DFT results

crystal  space group  functional  result
Ba3Sn4Bi4  No. 71  r2SCAN+rVV10  DOS at the Fermi level (SOC included) 0.39 per eV per atom
Y2IrPdSi4  Amm2  r2SCAN meta-GGA  ε1 at 633 nm 0.91; ε″(633 nm) 13
LaCuMg2S4  No. 63  r2SCAN meta-GGA  mh* along a 0.73 m_e; hole eff. mass (b direction) 1.3 m_e; c-axis hole effective mass 1.5 m_e
Ba3Ge2B6O16  No. 2  r2SCAN meta-GGA  electron effective mass along a direction 9° from [100] 0.60 m_e; electron effective mass at 7° from c* 0.66 m_e; me* at 7° from b 0.78 m_e